Task: estimate the HSE result for a (010) slab of monoclinic Ga6Ag5Mg (C2/m, no. 12) (13.2 Å slab).
Answer: density of states within about 0.2 eV of the Fermi energy 0.306 states/eV per atom

Task: estimate the GGA-PBEsol result for the Mg_Al defect (site 1 of 2) in D022 Al3Nb (substituted fraction x = 1/27).
Answer: density of states within about 0.4 eV of the Fermi energy 0.223 states/eV per atom

Q: What does r²SCAN give for a (010) slab of monoclinic Sn2PtLa2 (C2/m, no. 12) (4.6 Å slab)?
A: The surface energy per unit area is 1.06 J/m^2.

Q: What does r²SCAN give for the Mn_Fe defect in orthorhombic FeB4O7 (Cmcm, no. 63) (substituted fraction x = 1/4)?
A: The substitution energy E_sub is -1.67 eV.

Q: What does AM05 give for a (110) slab of tetragonal Sn2InCu (P4/mmm, no. 123) (11.3 Å slab)?
A: The vacuum work function is 3.91 eV.

Task: estimate the MACE-MPA-0 (machine-learned potential) result for tetragonal GaAg2BO4 (I-4, no. 82).
Answer: frequency of the lowest Γ-point optical mode (negative values denote imaginary frequencies) 62.00 cm-1

Task: estimate the PET-OMat-S (machine-learned potential) result for hexagonal Ti4GeC2Bi (P-6m2, no. 187).
Answer: G_VRH 72.89 GPa, E_Hill 183.0 GPa, elastic modulus C11 233.7 GPa, elastic modulus C12 86.78 GPa, elastic modulus C13 70.83 GPa and elastic modulus C33 202.7 GPa

Q: What does r²SCAN give for a (110) slab of cubic ZnIr2Hf (Fm-3m, no. 225) (4.4 Å slab)?
A: The vacuum work function is 4.41 eV.

Task: estimate the r²SCAN result for the Mn_In defect in wurtzite InN (P6_3mc, no. 186) (with 12.5% manganese).
Answer: net spin magnetic moment per cell 3.984 Bohr magnetons and maximum site-projected spin moment 3.522 Bohr magnetons

Q: What does GGA-PBEsol give for a neutral Al-on-Hf antisite in HfNi4Al3 (P4/mmm) (32-atom cell)?
A: The density of states within about 0.4 eV of the Fermi energy is 0.504 states/eV per atom.

Q: What does AM05 give for a (110) slab of cubic OsCs2Cl6 (Fm-3m, no. 225) (10.8 Å slab)?
A: The density of states within about 0.2 eV of the Fermi energy is 0.795 states/eV per atom, the degree of spin polarisation around EF is -99.98 % and the maximum site-projected spin moment is 1.423 Bohr magnetons.

Task: estimate the r²SCAN result for the v_Mg^{0} defect (next to 2 Bi, 4 Mg and 6 Sn) in monoclinic BiSn5Mg6 (C2/m, no. 12) (24-atom supercell).
Answer: average displacement of first-nearest-neighbor atoms away from the defect site -0.040 Å and maximum atomic displacement in the host lattice 0.103 Å

Task: estimate the LDA result for a (001) slab of monoclinic SnTiS4 (P2_1/c, no. 14) (9.1 Å slab).
Answer: vacuum work function 5.18 eV

Q: What does r²SCAN give for the Au_Cu defect in orthorhombic CuFe2Sc5 (Fmmm, no. 69) (substituted fraction x = 1/4)?
A: The lattice parameter a is 9.513 Å, the cell length b is 9.520 Å, the cell length c is 13.29 Å, the mean distance between the dopant and its 8 nearest neighbours is 2.909 Å and the change in average atomic volume is 0.773 %.

Task: estimate the HSE result for a (111) film of YbPb3 (about 8 Å thick, with Sn for the outermost Pb).
Answer: theoretical bandgap energy 0.00 eV

Task: estimate the r²SCAN result for a (110) slab of zircon-type HoPO4 (9.8 Å slab) (remark: doubtful: it includes the strain energy of another functional's geometry).
Answer: surface energy per unit area 0.01 J/m^2

Task: estimate the rev-vdW-DF2 result for NbAu (P4/mmm).
Answer: density of states within about 0.2 eV of the Fermi energy 0.876 states/eV per atom and average vF 5.384 10⁵ m/s

Task: estimate the r2SCAN+D3(BJ) result for the Ge_As defect (5-fold site) in orthorhombic As2S3 (Pnma, no. 62) (with 6.25% germanium) (remark: doubtful: the cells may differ in a second way, such as a distortion that only some of them made, so their differences needn't come from the stated change).
Answer: lattice parameter a 11.22 Å, cell length b 3.517 Å, cell length c 11.18 Å and change in average atomic volume 0.831 %

Q: What does WC give for Pt substituting for Au in Mg2Y3Au2AgIn (Cm) (1 in 6)?
A: The density of states within about 0.4 eV of the Fermi energy is 0.674 states/eV per atom.

Q: What does PET-OMat-S (machine-learned potential) give for the Au_Ir defect in tetragonal GaPtIrMn (I-4m2, no. 119) (substituted fraction x = 1/8)?
A: The substitution energy E_sub is 0.51 eV.

Task: estimate the SevenNet-l3i5 (machine-learned potential) result for the Cu_Pd^{0} defect (site 3 of 3) in monoclinic Cu6Pd6Ca (C2/m, no. 12) (26 atoms per supercell, pure elements as reference).
Answer: defect formation energy 0.31 eV

Q: What does r²SCAN give for a (101) slab of tetragonal Rb2TeCl6 (I4/m, no. 87) (17.7 Å slab)?
A: The electron affinity χ is 3.43 eV.

Task: estimate the MACE-MPA-0 (machine-learned potential) result for monoclinic ordered Mg0.5Cd0.25Zn0.25Se (Cm, no. 8).
Answer: G_VRH 17.44 GPa, E_Hill 46.43 GPa, isotropic Poisson ratio (VRH) 0.331, isotropic aggregate VP 4.071 km s⁻¹, S-wave velocity of the polycrystalline material 2.047 km s⁻¹ and Debye temperature from elastic constants 227.7 K

Q: What does r²SCAN give for the (110) surface of HfAgCuIn (F-43m) (13.8 Å film) (remark: doubtful: the cells may differ in a second way, such as a distortion that only some of them made, so their differences needn't come from the stated change)?
A: The density of states within about 0.2 eV of the Fermi energy is 0.392 states/eV per atom.

Q: What does r²SCAN give for orthorhombic Hf3PAs (Cmcm, no. 63)?
A: The mean atomic volume is 19.4 Å³ per atom.

Q: What does r²SCAN give for tetragonal SnCdF6 (P4/mmm, no. 123)?
A: The lattice parameter a is 4.182 Å, the cell length c is 8.785 Å, the D_calc is 3.730 g/cm^3, the average nearest-neighbour interatomic distance is 2.020 Å and the average bond length from Cd to its 6 closest atoms is 2.225 Å.

Q: What does LDA give for Cr substituting for Fe (site 4 of 4) in Fe13Ge3 (Pm-3m) (7.69% Cr) (remark: doubtful)?
A: The density of states within about 0.4 eV of the Fermi energy is 1.050 states/eV per atom, the degree of spin polarisation around EF is 8.13 %, the net spin magnetic moment per cell is 18.91 Bohr magnetons and the maximum site-projected spin moment is 2.302 Bohr magnetons.

Task: estimate the GGA-PBEsol result for a (100) slab of tetragonal AuPtRhTi (I-4m2, no. 119) (5.9 Å slab).
Answer: surface energy per unit area 2.35 J/m^2

Q: What does GGA-PBEsol give for monoclinic MoV3B4 (Pm, no. 6)?
A: The incompressibility is 300 GPa.

Q: What does r²SCAN give for orthorhombic Co6TiTa (Pmm2, no. 25) (remark: doubtful)?
A: The mean atomic volume is 12.1 Å³ per atom.

Q: What does GGA-PBEsol give for a neutral Si vacancy in BaAuIn2Si (I4mm) (25-atom cell)?
A: The density of states within about 0.4 eV of the Fermi energy is 0.434 states/eV per atom.

Q: What does r²SCAN give for a neutral Y interstitial in FrY2F7 (Cmmm) (30-atom cell)?
A: The theoretical largest energy gap near the Fermi level is 5.872 eV and the theoretical energy of the lowest unoccupied state relative to the highest occupied state is 0.396 eV.